Q: What does LDA+U give for zinc(II) selenide (ZnSe) (+1.5% axial strain in the [110] direction)?
A: The static k value is 10.
Experimentally, unstrained ZnSe (F-43m) has a static permittivity of 9.1 (clamped).

Q: What does PET-MAD-S 1.6 (machine-learned potential) give for tetragonal TaNb2Mo2Rh (I4mm)?
A: The atomic volume is 16 A^3/atom.

Task: estimate the vdW-DF-C09 result for monoclinic Cd2HgSe2Te (Cm).
Answer: E_f -0.3 eV per atom

Task: estimate the HSE06+BSE result for A-type yttrium(III) oxide (under 8 GPa).
Answer: binding energy Eb of the lowest-energy direct exciton 0.627 eV and n at 589 nm including e–h interaction 2.200
In the lab, Y2O3 (Ia-3) at ambient pressure shows a refractive index of 1.92 (at 589 nm).

Task: estimate the PBEsol result for hexagonal HfTi2B6 (P6/mmm) (at the lattice parameters of HfZr2B6).
Answer: intrinsic resistivity at 300 K 9 μΩ·cm

Q: What does PBEsol give for rhombohedral CdZnS2 (R3m) (+1.5% shear deformation between [0001] and [11-20])?
A: The lowest zone-center optical phonon frequency (negative if imaginary) is 34.45 cm^-1.

Q: What does PET-MAD-S 1.6 (machine-learned potential) give for tetragonal V2Ru3In (P4/mmm)?
A: The stiffness matrix element C44 is 69.85 GPa, the ν_VRH is 0.322, the polycrystalline P-wave velocity is 5.315 km/s, the polycrystalline shear wave velocity is 2.723 km/s and the Debye temperature ΘD from the average sound velocity is 371.2 K.

Task: estimate the PBEsol result for orthorhombic InAl5P6 (C222).
Answer: E_f -0.5 eV per atom

Q: What does r2SCANh give for TiGe2O6 (P-31m) (on the lattice of TiSn2O6)?
A: The calculated lowest direct band-gap energy E_dir is 2.822 eV.

Q: What does BEEF-vdW give for AgO2F6 (P-1) (at 1 GPa)?
A: The total magnetic moment per atom is 0.1 μB per atom.

Q: What does HSE06 give for orthorhombic Y2Au2Ga (Cmmm)?
A: The near-Fermi-level density of states (DOS, window half-width ≈ 0.2 eV) is 0.446 states/eV per atom.

Task: estimate the HSE06 result for monoclinic hafnium molybdate (C2/c) (-1.5% axial strain in the [100] direction).
Answer: lowest zone-center optical phonon frequency (negative if imaginary) 70.80 cm^-1